Computed values

* Sc2SeS (space group R3m): r2SCAN meta-GGA lowest optical vibration at Γ 165 cm⁻¹, highest vibration at Γ, without the longitudinal shift 345 cm⁻¹
* orthorhombic In3CdAsSe4 (space group C222_1): r2SCAN+rVV10 net magnetic moment 0.00 μB per atom